{"formula": "AuIn", "case": "(110)-oriented film, film thickness ~8 Å", "xc": "DFT (PBE)", "electronic density of states near the Fermi level (within about 0.2 eV) [states/eV per atom]": 0.297}
{"formula": "CuAl3(10-10)", "sg": "P-3m1", "case": "slab thickness = 4.8 Å", "xc": "DFT (PBE)", "remark": "doubtful", "electronic density of states near the Fermi level (within about 0.2 eV) [states/eV per atom]": 0.210}
{"formula": "MoC (molybdenum monocarbide)", "sg": "P63/mmc", "case": "(10-10) facet, slab thickness = 10.0 Å", "xc": "PW91", "electronic density of states near the Fermi level (within about 0.2 eV) [states/eV per atom]": 0.406}
{"formula": "α-aluminum(001)", "case": "slab thickness = 4.0 Å", "xc": "MS2", "electronic density of states near the Fermi level (within about 0.2 eV) [states/eV per atom]": 0.517}
{"formula": "KFeSe2(001)", "sg": "C2/c", "case": "slab thickness = 10.4 Å", "xc": "DFT (PBE)", "remark": "not the ground state; doubtful", "electronic density of states near the Fermi level (within about 0.2 eV) [states/eV per atom]": 0.552}
{"formula": "TaSnSe4", "sg": "P2/m", "case": "two-dimensional structure, 2 ML", "xc": "optB88-vdW", "electronic density of states near the Fermi level (within about 0.2 eV) [states/eV per atom]": 0.407}
{"formula": "CoFe", "sg": "Cmmm", "xc": "DFT-LDA", "electronic density of states near the Fermi level (within about 0.2 eV) [states/eV per atom]": 1.118, "average vF [10⁵ m/s]": 3.174, "electron spin polarization in an energy window around EF [%]": -53.73, "largest atomic spin magnetic moment [μ_B]": 2.426, "measured": "Fe0.5Co0.5 (alloy): ordered moment 2.9 μB (for Fe, neutron diffraction)"}
{"formula": "MoP2 (molybdenum diphosphide)", "sg": "Cmc21", "case": "(010) facet, slab thickness = 22.5 Å", "xc": "r2SCAN meta-GGA", "electronic density of states near the Fermi level (within about 0.2 eV) [states/eV per atom]": 0.196}
{"formula": "ZrLi(100)", "sg": "P4/nmm", "case": "slab thickness = 6.0 Å", "xc": "DFT (PBEsol)", "electronic density of states near the Fermi level (within about 0.2 eV) [states/eV per atom]": 1.164}
{"formula": "TiMoS4", "sg": "Cm", "case": "two-dimensional structure, 2 ML", "xc": "DFT-LDA", "electronic density of states near the Fermi level (within about 0.2 eV) [states/eV per atom]": 0.557}
{"formula": "La3Sn", "sg": "Pm-3m", "case": "(111) surface, 8.7 Å film", "xc": "DFT (PBE)", "electronic density of states near the Fermi level (within about 0.2 eV) [states/eV per atom]": 1.401}
{"formula": "LaCu2", "sg": "P6/mmm", "xc": "DFT (PBEsol)", "electronic density of states near the Fermi level (within about 0.2 eV) [states/eV per atom]": 0.606, "average vF [10⁵ m/s]": 5.442}
{"formula": "PtInGa", "sg": "F-43m", "xc": "DFT (PBEsol)", "electronic density of states near the Fermi level (within about 0.2 eV) [states/eV per atom]": 0.414, "average vF [10⁵ m/s]": 10.09}
{"formula": "body-centered cubic niobium(110)", "case": "slab thickness = 14.0 Å", "xc": "DFT (PBE)", "electronic density of states near the Fermi level (within about 0.2 eV) [states/eV per atom]": 1.432}
{"formula": "MnBi (manganese bismuth)", "case": "(10-10)-oriented film, ca. 11 Å thick, outermost bismuth exchanged for arsenic", "xc": "WC", "electronic density of states near the Fermi level (within about 0.2 eV) [states/eV per atom]": 0.477, "electron spin polarization in an energy window around EF [%]": -3.20, "largest atomic spin magnetic moment [μ_B]": 3.517}
{"formula": "CoNiSi2", "sg": "Pmc21", "case": "(010) surface, 5.7 Å film", "xc": "DFT (PBEsol)", "electronic density of states near the Fermi level (within about 0.2 eV) [states/eV per atom]": 0.745}